Calculated properties

clean Cu(110) + 8.4 Br/nm², recoil ejection of Br from the surface, Br knocked outward at 0° to the surface normal, starting 0.16 Å below the highest atom, 5 Br-Cu bonds to the substrate, 0.72 nm² supercell at 0 K by r2SCAN molecular dynamics (remark: not checked against measurements) -> outward kinetic energy left to the Br once it has escaped (estimated after a recoil of 3.331 eV) 0.20 eV, outward kinetic energy left to the Br once it has escaped (estimated after a recoil of 4.234 eV) 1.15 eV
hydroxylated monoclinic HfO2(-111) (2.3 terminal and 2.3 bridging OH per nm²) with OH replaced by Br at 0.8 per nm², recoil ejection of Br from the surface, outermost surface Br, 3-fold coordinated to Hf, kicked straight out along the normal, lateral cell area 1.31 nm², 0 K by r2SCAN molecular dynamics (remark: not checked against measurements; it probably comes clear as an ion, and the cost of making it neutral is counted) -> outward kinetic energy left to the Br once it has escaped (estimated after a recoil of 5.641 eV) 0.13 eV